{"formula": "Pd₉Ag₂Sn", "sg": "No. 123", "xc": "BEEF-vdW", "density of states within about 0.4 eV of the Fermi level [states/eV per atom]": 0.906}
{"formula": "Au₈Ag₃Ga₂", "sg": "No. 65", "case": "(110) face, 20.9 Å film", "xc": "DFT-PBEsol", "density of states within about 0.2 eV of the Fermi level [states/eV per atom]": 0.258}
{"formula": "Sr₂Au₂Sb", "sg": "No. 71", "case": "(010) face, 9.9 Å film", "xc": "r²SCAN+SOC", "surface energy [J/m2]": 0.47}
{"formula": "Y₂SnTe₄", "sg": "No. 2", "case": "Pb-for-Sn substitution, 1 in 5", "xc": "MACE-MPA-0 (machine-learned potential)", "substitution energy [eV]": -0.30}